Calculated properties

Formula; Case; Theory; Remark; Thermochemical threshold energy at 0 K [eV]
gas-phase dissociative ionization e⁻ + SiCl2(OMe) → SiCl2⁺ + OCH3 + 2 e⁻; -; CCSD(T)//ωB97X-D3(BJ); not checked against measurements; 12.69
gas-phase dissociative ionization e⁻ + SiMe2(iBu) → SiMe2⁺ + iBu + 2 e⁻; -; PBE0-D3(BJ)//ωB97X-D3(BJ); not checked against measurements; 10.26
Y⁺ + I + 2e⁻ channel of gas-phase YI electron ionization; -; B2GP-PLYP-D3(BJ)//ωB97X-D3(BJ); "not checked against measurements; includes a large, rough spin-orbit shift; a ground state's spin is unsure"; 9.99
gas-phase dissociative electron attachment e⁻ + Ir(Me-amd)(CO)2 → Ir(CO)2⁻ + Me-amd; Me-amd: N,N'-dimethylacetamidinato; B2GP-PLYP-D3(BJ)//ωB97X-D3(BJ); not checked against measurements; 2.30
polar dissociation of an isolated CF3Br molecule to CF2Br⁺ and F⁻ by electron impact; -; ωB97M-V//ωB97X-D3(BJ); not checked against measurements; 10.17
dissociative electron attachment to gas-phase RhBr(CO)2 yielding Br⁻ and Rh(CO)2; -; ωB97M-V//ωB97X-D3(BJ); not checked against measurements; -0.14
the gas-phase dissociative electron attachment e⁻ + BH2(OiPr) → BH2 + OiPr⁻; -; r2SCAN-D4//ωB97X-D3(BJ); not checked against measurements; 4.08
gas-phase dissociative electron attachment e⁻ + SiCl2(NMe2)2 → SiCl(NMe2)2 + Cl⁻; -; ωB97M-V//ωB97X-D3(BJ); not checked against measurements; 1.44
the gas-phase dissociative electron attachment e⁻ + VS → V⁻ + S; -; B2GP-PLYP-D3(BJ)//ωB97X-D3(BJ); not checked against measurements; 3.79
gas-phase ion-pair formation e⁻ + Pd(allyl)(OH) → Pd(OH)⁻ + allyl⁺ + e⁻; -; ωB97M-V//ωB97X-D3(BJ); not checked against measurements; 9.33
the gas-phase dissociative ionization e⁻ + Si(NCO)2 → Si(NCO) + NCO⁺ + 2 e⁻; -; r2SCAN-D4//ωB97X-D3(BJ); not checked against measurements; 16.34
GaCl + I⁺ + 2e⁻ channel in the electron ionization of gas-phase GaClI; -; PBE0-D3(BJ)//ωB97X-D3(BJ); not checked against measurements; 11.40
gas-phase dissociative ionization e⁻ + BMe(OH) → BMe⁺ + OH + 2 e⁻; -; CCSD(T)//ωB97X-D3(BJ); not checked against measurements; 13.92
gas-phase electron-impact dissociative ionization Li(OAc) + e⁻ → Li⁺ + OAc + 2e⁻; -; r2SCAN-D4//ωB97X-D3(BJ); not checked against measurements; 10.16
gas-phase dissociative ionization e⁻ + SiF3(OSiMe3) → SiF3⁺ + OSiMe3 + 2 e⁻; -; ωB97M-V//ωB97X-D3(BJ); not checked against measurements; 15.30
the gas-phase dissociative electron attachment e⁻ + NSi2H6 → SiH3NSiH2 + H⁻; parent molecule: disilylaminyl radical; CCSD(T)//ωB97X-D3(BJ); not checked against measurements; 0.94